Calculated properties

Within transition-state theory on HSE06-D3(BJ)//r2SCAN+rVV10, the reaction O-[C4H12NSi]* + Mo(NMe2)4 → O-Mo(NMe2)3* + [C4H12NSi]NMe2 (Mo(NMe2)4 = tetrakis(dimethylamido)molybdenum) at a full inhibitor layer of bis(dimethylamino)dimethylsilane (bound by SiMe2(NMe2)2 + H* → SiC4H12N* + C2H7N; 2.1 per nm²), less one molecule per cell, on amorphous SiO2 surface with an OH density of 4.1 nm⁻² (1.45 nm² slab cell, gas phase at 10 Pa) (remark: not checked against measurements; an unconfirmed saddle; one patch of a glass that a learned potential made; the reference layer relaxed to a lower form; the slab has a lower form; with estimated vibrations) is found to have a log10 of the net rate per site in s⁻¹ at 150 °C, for this reaction in the absence of competing ones of -21.6, a log10 of the net rate per site in s⁻¹ at 250 °C, for this reaction in the absence of competing ones of -18.2 and a log10 of the net rate per site in s⁻¹ at 350 °C, for this reaction in the absence of competing ones of -15.8.
The reaction [C3H2N2]H* + HfCl4 → [C3H2N2]HfCl3* + HCl at a full inhibitor layer of imidazole (bound by imidazole → C3H3N2* + ½ H2; 6.1 per nm²) on clean W(110) surface (1.48 nm² slab cell, gas phase at 10 Pa) was studied in transition-state theory on r2SCAN+rVV10 (remark: not checked against measurements; with estimated vibrations), where its log10 of the net rate per site in s⁻¹ at 150 °C, for this reaction in the absence of competing ones equals -11.7, its log10 of the net rate per site in s⁻¹ at 250 °C, for this reaction in the absence of competing ones equals -9.7 and its log10 of the net rate per site in s⁻¹ at 350 °C, for this reaction in the absence of competing ones equals -8.3.
Within transition-state theory on rev-vdW-DF2//r2SCAN+rVV10, the reaction C5H13O2Si* + H2O → C5H14O2Si + OH* at a full inhibitor layer of trimethoxy(propyl)silane (bound by Si(nPr)(OMe)3 → SiC5H13O2* + CH3O*; 1.3 per nm²) on clean TiSi2(001) with the C54 structure (1.57 nm² slab cell, gas phase at 10 Pa) (remark: r2SCAN+rVV10 missed its lab check on layers' densities and losses; the slab has a lower form) is found to have a log10 of the net rate per site in s⁻¹ at 150 °C, for this reaction in the absence of competing ones of 3.5, a log10 of the net rate per site in s⁻¹ at 250 °C, for this reaction in the absence of competing ones of 3.2, a log10 of the net rate per site in s⁻¹ at 350 °C, for this reaction in the absence of competing ones of 2.9 and a log10 of the net rate per site in s⁻¹ at 450 °C, for this reaction in the absence of competing ones of 2.7.
Within transition-state theory on HSE06-D3(BJ)//r2SCAN+rVV10, the reaction WF6 → WF5* + F* at a full inhibitor layer of bis(dimethylamino)dimethylsilane (bound by SiMe2(NMe2)2 + H* → SiC4H12N* + C2H7N; 1.8 per nm²) on amorphous Al2O3 with 7.2 OH per nm² (1.11 nm² cell, gas at 10 Pa) (remark: not checked against measurements; a product has no bond to the surface, and might desorb; a surface atom is drawn up, over an unknown barrier; from a constrained structure, not a true saddle; one patch of a glass that a learned potential made; other bonds change too; the slab has a lower form; the top may be a constrained point on the way into the layer; with estimated vibrations) is found to have a log10 of the net rate per site in s⁻¹ at 250 °C, for this reaction in the absence of competing ones of 0.0, a log10 of the net rate per site in s⁻¹ at 400 °C, for this reaction in the absence of competing ones of -0.2 and a log10 of the net rate per site in s⁻¹ at 550 °C, for this reaction in the absence of competing ones of -0.4.
The reaction HfCp(OMe)3 → Hf(C5H5)(OMe)2* + OMe* (HfCp(OMe)3 = (cyclopentadienyl)trimethoxohafnium) at a full inhibitor layer of butanethiol (bound by BuSH → C4H9S* + ½ H2; 6.1 per nm²), less one molecule per cell, on clean Cu(111) surface (1.48 nm² slab cell, gas phase at 10 Pa) was studied in transition-state theory on optB88-vdW//r2SCAN+rVV10 (remark: not checked against measurements; a product has no bond to the surface, and might desorb; includes a rearrangement of the surface; the inhibitors move aside, over an unknown barrier; the product can fall back, so it assumes a further step that takes 1 s; with estimated vibrations), where its log10 of the net rate per site in s⁻¹ at 150 °C, for this reaction in the absence of competing ones equals -28.1, its log10 of the net rate per site in s⁻¹ at 250 °C, for this reaction in the absence of competing ones equals -25.2 and its log10 of the net rate per site in s⁻¹ at 350 °C, for this reaction in the absence of competing ones equals -23.7.
Within transition-state theory on HSE06-D3(BJ)//r2SCAN+rVV10, the reaction Si2H6 → SiH2(SiH3)* + H* on bare Ge(100), with buckled dimers (p(2×2)) (1.28 nm² cell, gas at 10 Pa) (remark: r2SCAN+rVV10 missed its lab check on sticking probabilities; a lower path may exist; the product can fall back, so it assumes a further step that takes 1 s; the product may have a lower form) is found to have a log10 of the net rate per site in s⁻¹ at 150 °C, for this reaction in the absence of competing ones of 1.8, a log10 of the net rate per site in s⁻¹ at 250 °C, for this reaction in the absence of competing ones of 1.4, a log10 of the net rate per site in s⁻¹ at 350 °C, for this reaction in the absence of competing ones of 0.8 and a log10 of the net rate per site in s⁻¹ at 450 °C, for this reaction in the absence of competing ones of -0.8.
The reaction C2H3O2* → C2H3O* + O* at a full inhibitor layer of acetic acid (bound by AcOH → C2H3O2* + ½ H2; 7.6 per nm²) on clean Ru(0001) surface (1.57 nm² periodic slab model) was studied in transition-state theory on optB88-vdW//r2SCAN+rVV10 (remark: r2SCAN+rVV10 missed its lab check on layers' densities and losses; faster ways of decomposing weren't searched; other bonds change too; the product can fall back, so it assumes a further step that takes 1 s; the products may lie far above their lowest places; with estimated vibrations), where its log10 of the net rate per site in s⁻¹ at 150 °C, for this reaction in the absence of competing ones equals -23.3, its log10 of the net rate per site in s⁻¹ at 250 °C, for this reaction in the absence of competing ones equals -18.8, its log10 of the net rate per site in s⁻¹ at 350 °C, for this reaction in the absence of competing ones equals -15.8 and its log10 of the net rate per site in s⁻¹ at 450 °C, for this reaction in the absence of competing ones equals -13.7.
Within transition-state theory on optB88-vdW//r2SCAN+rVV10, the reaction Mo(CO)6 → Mo(CO)5* + CO on (NH2 + H)/Si(100)-(2×1) (1 NH2 and 1 H per dimer, all NH2 on the same side of the row) (1.18 nm² slab cell, gas phase at 10 Pa) (remark: r2SCAN+rVV10 missed its lab check on sticking probabilities) is found to have a log10 of the net rate per site in s⁻¹ at 150 °C, for this reaction in the absence of competing ones of -9.3, a log10 of the net rate per site in s⁻¹ at 250 °C, for this reaction in the absence of competing ones of -7.6, a log10 of the net rate per site in s⁻¹ at 350 °C, for this reaction in the absence of competing ones of -6.4 and a log10 of the net rate per site in s⁻¹ at 450 °C, for this reaction in the absence of competing ones of -5.5.
The reaction MoO2Cl2 → MoO2Cl* + Cl* at a full inhibitor layer of (dimethylamino)trimethylsilane (bound by SiMe3(NMe2) → SiC5H14N* + H*; 2.7 per nm²), less one molecule per cell, on bare CoSi2(111), ending in a Si-Co-Si trilayer (1.10 nm² cell, gas at 10 Pa) was studied in transition-state theory on optB88-vdW//r2SCAN+rVV10 (remark: not checked against measurements; from a constrained structure, not a true saddle; the product can fall back, so it assumes a further step that takes 1 s; with estimated vibrations), where its log10 of the net rate per site in s⁻¹ at 250 °C, for this reaction in the absence of competing ones equals 3.6, its log10 of the net rate per site in s⁻¹ at 400 °C, for this reaction in the absence of competing ones equals 3.0 and its log10 of the net rate per site in s⁻¹ at 550 °C, for this reaction in the absence of competing ones equals 1.3.
Within transition-state theory on rev-vdW-DF2//r2SCAN+rVV10, the reaction C2H3O2* → C2H3O* + O* at a full inhibitor layer of acetic acid (bound by AcOH → C2H3O2* + ½ H2; 5.2 per nm²) on bare cubic TaN(100), distorted (1.54 nm² cell) (remark: r2SCAN+rVV10 missed its lab check on layers' densities and losses; a structure isn't fully relaxed; faster ways of decomposing weren't searched; the ideal slab's distortion is peculiar to this cell; the product can fall back, so it assumes a further step that takes 1 s; the products may lie far above their lowest places; with estimated vibrations) is found to have a log10 of the net rate per site in s⁻¹ at 150 °C, for this reaction in the absence of competing ones of -19.6, a log10 of the net rate per site in s⁻¹ at 250 °C, for this reaction in the absence of competing ones of -15.9, a log10 of the net rate per site in s⁻¹ at 350 °C, for this reaction in the absence of competing ones of -13.3 and a log10 of the net rate per site in s⁻¹ at 450 °C, for this reaction in the absence of competing ones of -11.5.
Within transition-state theory on ωB97M-V//r2SCAN+rVV10, the reaction O-H* + Hf(NMe2)4 → O-Hf(NMe2)3* + HNMe2 (Hf(NMe2)4 = tetrakis(dimethylamido)hafnium) at a full inhibitor layer of FC6H4NH2 (bound by FC6H4NH2 + OH* → C6H5NF* + H2O; 3.3 per nm²) on amorphous HfO2 with 6.7 OH per nm² (1.19 nm² cell, gas at 10 Pa) (remark: not checked against measurements; a surface atom is drawn up, over an unknown barrier; from a constrained structure, not a true saddle; one patch of a glass that a learned potential made; the inhibitors move aside, over an unknown barrier; with estimated vibrations) is found to have a log10 of the net rate per site in s⁻¹ at 150 °C, for this reaction in the absence of competing ones of -6.0, a log10 of the net rate per site in s⁻¹ at 250 °C, for this reaction in the absence of competing ones of -5.9 and a log10 of the net rate per site in s⁻¹ at 350 °C, for this reaction in the absence of competing ones of -5.8.
The reaction O-H* + Ru(tmm)(CO)3 → O-Ru(CO)3(tmm·H)* (Ru(tmm)(CO)3 = tricarbonyl(trimethylenemethane)ruthenium) at a full inhibitor layer of (dimethylamino)trimethylsilane (bound by SiMe3(NMe2) + H* → SiC3H9* + C2H7N; 2.3 per nm²), less one molecule per cell, on rutile SnO2(110) terminated by 4.7 terminal and 4.7 bridging OH groups per nm² (1.29 nm² slab cell, gas phase at 10 Pa) was studied in transition-state theory on rev-vdW-DF2//r2SCAN+rVV10 (remark: not checked against measurements; sensitive to the slab's thickness; the product can fall back, so it assumes a further step that takes 1 s; with estimated vibrations), where its log10 of the net rate per site in s⁻¹ at 150 °C, for this reaction in the absence of competing ones equals -10.9, its log10 of the net rate per site in s⁻¹ at 250 °C, for this reaction in the absence of competing ones equals -11.4 and its log10 of the net rate per site in s⁻¹ at 350 °C, for this reaction in the absence of competing ones equals -11.8.
Within transition-state theory on optB88-vdW//r2SCAN+rVV10, the reaction O-H* + Ru(EtCp)(NC4H4) → O-Ru(NC4H4)* + EtCpH (Ru(EtCp)(NC4H4) = (ethylcyclopentadienyl)(pyrrolyl)ruthenium) on amorphous MoO3 with an OH density of 4.1 nm⁻², as a model of native Mo oxide (1.46 nm² slab cell, gas phase at 10 Pa) (remark: r2SCAN+rVV10 missed its lab check on sticking probabilities; one patch of a glass that a learned potential made) is found to have a log10 of the net rate per site in s⁻¹ at 150 °C, for this reaction in the absence of competing ones of -6.2, a log10 of the net rate per site in s⁻¹ at 250 °C, for this reaction in the absence of competing ones of -2.0, a log10 of the net rate per site in s⁻¹ at 350 °C, for this reaction in the absence of competing ones of -1.2 and a log10 of the net rate per site in s⁻¹ at 450 °C, for this reaction in the absence of competing ones of -1.1.
Within transition-state theory on r2SCAN+rVV10, the reaction SiCl4 → SiCl3* + Cl* (opening one of the surface's Si-Ge bonds) on chlorine-passivated Si0.5Ge0.5(100)-(2×1) surface with a single Cl on every dimer atom (1.22 nm² slab cell, gas phase at 10 Pa) (remark: this method missed its lab check on sticking probabilities; one random arrangement of the alloy; the product can fall back, so it assumes a further step that takes 1 s) is found to have a log10 of the net rate per site in s⁻¹ at 150 °C, for this reaction in the absence of competing ones of -34.3, a log10 of the net rate per site in s⁻¹ at 250 °C, for this reaction in the absence of competing ones of -27.7, a log10 of the net rate per site in s⁻¹ at 350 °C, for this reaction in the absence of competing ones of -24.5 and a log10 of the net rate per site in s⁻¹ at 450 °C, for this reaction in the absence of competing ones of -22.9.
Within transition-state theory on r2SCAN+rVV10, the reaction Hf(NMe2)4 → HfC6H18N3* + C2H6N* (Hf(NMe2)4 = tetrakis(dimethylamido)hafnium) at a full inhibitor layer of aniline (bound by aniline → C6H6N* + ½ H2; 3.9 per nm²), less one molecule per cell, on Mo(110) + (2×1)-O(3-fold hollow) at θ = 1/2 (1.82 nm² slab cell, gas phase at 10 Pa) (remark: not checked against measurements; from a constrained structure, not a true saddle; the inhibitors move aside, over an unknown barrier; the product can fall back, so it assumes a further step that takes 1 s; the top may be a constrained point on the way into the layer; with estimated vibrations) is found to have a log10 of the net rate per site in s⁻¹ at 150 °C, for this reaction in the absence of competing ones of -19.3, a log10 of the net rate per site in s⁻¹ at 250 °C, for this reaction in the absence of competing ones of -19.6 and a log10 of the net rate per site in s⁻¹ at 350 °C, for this reaction in the absence of competing ones of -19.7.
Within transition-state theory on rev-vdW-DF2//r2SCAN+rVV10, the reaction CoCp(CO)2 → Co(C5H5)(CO)* + CO (CoCp(CO)2 = dicarbonyl(cyclopentadienyl)cobalt) on H/O/TiN(111) with a full O layer on the next-layer N sites and an H:O ratio of 1:3, H sitting on O (0.93 nm² slab cell, gas phase at 10 Pa) (remark: this method missed its lab check on sticking probabilities; a lower path may exist; a structure isn't fully relaxed; with estimated vibrations) is found to have a log10 of the net rate per site in s⁻¹ at 150 °C, for this reaction in the absence of competing ones of -14.1, a log10 of the net rate per site in s⁻¹ at 250 °C, for this reaction in the absence of competing ones of -11.6, a log10 of the net rate per site in s⁻¹ at 350 °C, for this reaction in the absence of competing ones of -9.8 and a log10 of the net rate per site in s⁻¹ at 450 °C, for this reaction in the absence of competing ones of -8.5.
The reaction O-H* + HfCl4 → O-HfCl3* + HCl at a full inhibitor layer of aniline (bound by aniline + OH* → C6H6N* + H2O; 3.3 per nm²), less one molecule per cell, on hydroxyl-covered hexagonal La2O3(0001) (OH coverage 10.0 nm⁻²) (1.20 nm² slab cell, gas phase at 10 Pa) was studied in transition-state theory on optB88-vdW//r2SCAN+rVV10 (remark: not checked against measurements; from a constrained structure, not a true saddle; the slab has a lower form; the surface has many forms, and lower ones may exist; the true top may be higher; with estimated vibrations), where its log10 of the net rate per site in s⁻¹ at 150 °C, for this reaction in the absence of competing ones equals 4.2, its log10 of the net rate per site in s⁻¹ at 250 °C, for this reaction in the absence of competing ones equals 4.1 and its log10 of the net rate per site in s⁻¹ at 350 °C, for this reaction in the absence of competing ones equals 4.1.
The reaction MoO2Cl2 → MoO2Cl* + Cl* at a full inhibitor layer of aniline (bound by aniline → C6H6N* + ½ H2; 3.4 per nm²), less one molecule per cell, on bare WC(0001), ending in W (0.88 nm² cell, gas at 10 Pa) was studied in transition-state theory on r2SCAN+rVV10 (remark: not checked against measurements; an upper limit; the layer has a lower form; with estimated vibrations), where its log10 of the net rate per site in s⁻¹ at 250 °C, for this reaction in the absence of competing ones equals 4.2, its log10 of the net rate per site in s⁻¹ at 400 °C, for this reaction in the absence of competing ones equals 4.2 and its log10 of the net rate per site in s⁻¹ at 550 °C, for this reaction in the absence of competing ones equals 4.1.
Within transition-state theory on r2SCAN+rVV10, the reaction N-H* + HfCl4 → N-HfCl3* + HCl at a full inhibitor layer of phenol (bound by phenol → C6H5O* + H*; 1.7 per nm²) on amorphous Si3N4 with surface densities of 4.3 NH2 and 4.3 NH per nm² (1.16 nm² slab cell, gas phase at 10 Pa) (remark: not checked against measurements; its edge-sharing tetrahedra may be unusually reactive; one patch of a glass that a learned potential made; the slab has a lower form; with estimated vibrations) is found to have a log10 of the net rate per site in s⁻¹ at 150 °C, for this reaction in the absence of competing ones of 4.1, a log10 of the net rate per site in s⁻¹ at 250 °C, for this reaction in the absence of competing ones of 4.1 and a log10 of the net rate per site in s⁻¹ at 350 °C, for this reaction in the absence of competing ones of 4.1.
Within transition-state theory on r2SCAN+rVV10, the reaction Ru(acac)2* + H2 → RuH(acac)* + Hacac on amorphous TiO2 with 4.1 OH per nm², carrying the product of O-H* + Ru(acac)3 → O-Ru(acac)2* + Hacac (1.46 nm² slab cell, gas phase at 10 Pa) (remark: not checked against measurements; one patch of a glass that a learned potential made; the precursor's own reaction is doubtful; the saddle covers only part of the step) is found to have a log10 of the net rate per site in s⁻¹ at 150 °C, for this reaction in the absence of competing ones of -13.3, a log10 of the net rate per site in s⁻¹ at 250 °C, for this reaction in the absence of competing ones of -10.1, a log10 of the net rate per site in s⁻¹ at 350 °C, for this reaction in the absence of competing ones of -8.0 and a log10 of the net rate per site in s⁻¹ at 450 °C, for this reaction in the absence of competing ones of -6.4.
Within transition-state theory on r2SCAN+rVV10, the reaction Ru(C6H6)* + H2 → RuH(C6H6·H)* on hydroxylated monoclinic ZrO2(-111), with 4.5 bridging OH per nm², carrying the product of Ru(C6H6)(chd) → Ru(C6H6)* + chd (1.33 nm² slab cell, gas phase at 10 Pa) (remark: not checked against measurements; a lower path may exist; the path runs on past a lower product; the product can fall back, so it assumes a further step that takes 1 s; with estimated vibrations) is found to have a log10 of the net rate per site in s⁻¹ at 150 °C, for this reaction in the absence of competing ones of -9.8, a log10 of the net rate per site in s⁻¹ at 250 °C, for this reaction in the absence of competing ones of -10.1, a log10 of the net rate per site in s⁻¹ at 350 °C, for this reaction in the absence of competing ones of -10.3 and a log10 of the net rate per site in s⁻¹ at 450 °C, for this reaction in the absence of competing ones of -10.4.
The reaction O-[C3H9Si]* + Hf(NMe2)4 → O-Hf(NMe2)3* + [C3H9Si]NMe2 (Hf(NMe2)4 = tetrakis(dimethylamido)hafnium) at a full inhibitor layer of (dimethylamino)trimethylsilane (bound by SiMe3(NMe2) + H* → SiC3H9* + C2H7N; 2.8 per nm²), less one molecule per cell, on (0001)-oriented wurtzite ZnO with a hydroxyl-terminated surface carrying 5.6 bridged OH groups/nm² (1.44 nm² slab cell, gas phase at 10 Pa) was studied in transition-state theory on rev-vdW-DF2//r2SCAN+rVV10 (remark: not checked against measurements; an unconfirmed saddle; the polar slab has an unscreened field; with estimated vibrations), where its log10 of the net rate per site in s⁻¹ at 150 °C, for this reaction in the absence of competing ones equals -9.9, its log10 of the net rate per site in s⁻¹ at 250 °C, for this reaction in the absence of competing ones equals -9.4 and its log10 of the net rate per site in s⁻¹ at 350 °C, for this reaction in the absence of competing ones equals -9.1.
The reaction Ru(tmm)(CO)3 → C7H5O3Ru* + H* (by C-H scission, on the surface's metal atoms; Ru(tmm)(CO)3 = tricarbonyl(trimethylenemethane)ruthenium) on bare tetragonal W2N(001), of the β-Mo2N type (1.46 nm² cell, gas at 10 Pa) was studied in transition-state theory on r2SCAN+rVV10 (remark: this method missed its lab check on sticking probabilities; assumes that the H is carried off; its electronic state is in doubt; the adsorbed molecule has a nearly broken bond; the slab has a lower form), where its log10 of the net rate per site in s⁻¹ at 150 °C, for this reaction in the absence of competing ones equals 4.2, its log10 of the net rate per site in s⁻¹ at 250 °C, for this reaction in the absence of competing ones equals 4.2, its log10 of the net rate per site in s⁻¹ at 350 °C, for this reaction in the absence of competing ones equals 4.1 and its log10 of the net rate per site in s⁻¹ at 450 °C, for this reaction in the absence of competing ones equals 4.1.